Calculated properties

Y$_{2}$FeAl$_{5}$Ga (I4mm, tetragonal) was studied in MACE-MPA-0 (machine-learned potential), where its formation energy from the elements equals -0.47 eV per atom.